Computed values

[PBEsol on r2SCAN geometries] W(001)/o-Hf0.5Zr0.5O2/W(001) capacitor, interstitial H (3.0 Å into the electrode from the electrode's outer plane that the polarization points towards; nearest its centre are H at 0.0 Å, W at 1.8 Å and W at 1.9 Å) in a stack (remark: atoms' shifts narrowly missed their lab check; one small model of the interface): initial-state W 4f binding-energy shift caused by the defect (one atom 1.8 Å from the defect's centre) = 0.08 eV, initial-state W 4f binding-energy shift caused by the defect (mean over 3 atoms 1.9 Å from the defect's centre) = 0.09 eV, initial-state W 4f binding-energy shift caused by the defect (one atom 2.8 Å from the defect's centre) = 0.04 eV, initial-state W 4f binding-energy shift caused by the defect (one atom 2.9 Å from the defect's centre) = 0.04 eV, initial-state W 4f binding-energy shift caused by the defect (mean over 2 atoms 3.0 Å from the defect's centre) = 0.04 eV, initial-state W 4f binding-energy shift caused by the defect (one atom 3.5 Å from the defect's centre) = 0.00 eV
[PBEsol on r2SCAN geometries] amorphous HfO2 layer between (110)-oriented tungsten electrodes with an additional 6.2 oxygen atoms per square nanometre, interstitial O (1.3 Å outside the electrode's outer plane; nearest its centre are O at 0.0 Å, W at 2.0 Å and W at 2.1 Å) in a stack (remark: atoms' shifts narrowly missed their lab check; one small model of the interface; the stack has a lower, rebuilt form; includes a wider rearrangement of the stack): initial-state W 4f binding-energy shift caused by the defect (one atom 3.6 Å from the defect's centre) = 0.05 eV, initial-state Hf 4f binding-energy shift caused by the defect (one atom 3.6 Å from the defect's centre, the lower in value of 2 sorts there) = 0.04 eV, initial-state Hf 4f binding-energy shift caused by the defect (one atom 3.6 Å from the defect's centre, the higher in value of 2 sorts there) = 0.16 eV, initial-state O 1s binding-energy shift caused by the defect (one atom 3.6 Å from the defect's centre) = 0.05 eV